PBEsol run on CsMg₂Au₄ (space group P4/mmm) finished: E_f = -0.31 eV/atom
r2SCAN+rVV10, against HSE06's band edges run on AgAu₂TaTe₄ (space group P4̄2m), H at an interstitial site finished: defect donor level below the conduction band edge = 1.37 eV, acceptor ionisation energy (EA − EV) = 0.28 eV, deepest defect energy level (above the VBM or below the CBM, whichever is closer) = 0.28 eV, formation energy of H_i⁺ at the VBM = 1.50 eV
r2SCAN run on GeSiTe₂ (space group R3m) finished: E_f = 0.12 eV/atom
r2SCAN run on Nb₂CrB₂ (space group P4/mbm) (remark: the magnetic order is undecided) finished: magnetization M = 0.03 μB/atom
r2SCAN run on FeSi64 (space group P-43m) finished: bulk elastic modulus = 98 GPa
PBEsol run on NaSr₂(SO₄)₂(OH) (space group P3₁) finished: E_f = -2.11 eV/atom
r2SCAN run on PaNi5 (space group P6/mmm), (11-20) surface finished: workfunction = 4.30 eV
r2SCAN+rVV10 run on KLiAgAsS₄ (space group I4̄) finished: shear modulus = 16 GPa, modulus of elasticity in tension = 42 GPa
r2SCAN run on Ni2CuSi (space group I4/mmm) finished: magnetization M = 0.00 μB/atom
r2SCAN+rVV10 run on Na8Ta2WSe12 (space group Cc) finished: magnetization M = 0.00 μB/atom
r2SCAN run on CaAg₂O₄ (space group I4₁/a) finished: E_f = -1.11 eV/atom
r2SCAN run on BaMgTe₂ (space group Pnma) finished: shear modulus = 16 GPa, modulus of elasticity in tension = 40 GPa
r2SCAN+rVV10, against HSE06's band edges run on K3NaZn12O14 (space group Pm), Li on Zn's site finished: deepest defect energy level (above the VBM or below the CBM, whichever is closer) = 0.56 eV, acceptor ionisation energy (EA − EV) = 0.56 eV
PBEsol run on Zr₇RhCdIn (space group P4/mmm), neutral In monovacancy, In-rich limit finished: formation enthalpy = 3.93 eV
r2SCAN run on NaSiBO4 (space group P21/c) finished: E_f = -2.69 eV/atom
r2SCAN run on K₄Ba(CN₂)₂S(001) (space group I4/mmm) (remark: may be polar) finished: specific surface energy = 0.74 J m-2
r2SCAN+rVV10 run on Nb₅MoTe₄ (space group Cmmm) finished: bulk elastic modulus = 66 GPa
r2SCAN run on TaNi4Be (space group I4/mmm) finished: magnetization M = 0.00 μB/atom
r2SCAN+rVV10 run on TiZnAl₅As₇ (space group P1) finished: magnetization M = 0.00 μB/atom
HSE06 run on CaGaAlTe₄ (space group I4̄) finished: theoretical direct gap Eg^dir = 2.58 eV, theoretical band gap with SOC = 2.30 eV
PBEsol run on RhTe (space group P3̄m1) finished: E_f = -0.18 eV/atom
r2SCAN run on La₃Ge₂ (space group R3̄) finished: shear modulus = 26 GPa, modulus of elasticity in tension = 68 GPa
r2SCAN run on ScHfSb (space group P4/nmm) finished: mean energy for a set of vacant lattice sites = 1.74 eV
r2SCANh run on PbS (space group P4/ncc) finished: theoretical direct gap Eg^dir = 2.02 eV, calculated density = 7.23 g/cm^3, E_hull (compound itself excluded from the hull) = 28 meV/atom; vs lab value: PbS (rock salt, Fm-3m): density = 7.6 g/cm³ (300 K); PbS (rocksalt, Fm-3m): smallest direct gap = 0.41 eV (300 K)
r2SCAN run on Ta₆V₁₃WS₃₈ (space group P3̄) finished: maximum atomic magnetic moment μ_max = 1.81 μ_B, magnetization = 0.16 T, spin polarization ratio at the Fermi energy (absolute value) = 39 %, ferromagnetic stabilization energy relative to the lowest competing magnetic order = -6 meV per magnetic atom
PBEsol run on NaCu4Cd7 (space group P4/mbm), (101) surface finished: workfunction = 3.92 eV
r2SCAN run on YWN₃ (space group Pnma) finished: E_f = -1.22 eV/atom
r2SCAN+rVV10 run on SrCaHf₂O₆ (space group P4₂mc) finished: bulk elastic modulus = 174 GPa
HSE06, as a correction to r2SCAN+rVV10 run on ScSbO₄(111̄) (space group P2₁/c) finished: IP (HSE06) = 8.82 eV, depth of the HSE06 conduction band minimum below the vacuum level = 4.68 eV
r2SCAN run on CoCuZnGa (space group F4̄3m) finished: E_f = -0.08 eV/atom
r2SCAN+rVV10 run on K2NiF4-type Ca₂GeO₄ finished: calculated density = 4.46 g/cm^3, E_hull (compound itself excluded from the hull) = 71 meV/atom, cohesive energy = 5.62 eV/atom; vs lab value: density = 4.42 g/cm³ (K2NiF4 type, 298 K, X-ray density, X-ray powder diffraction)
r2SCAN run on CoNi₂B(120) (space group Pnma) finished: workfunction = 4.65 eV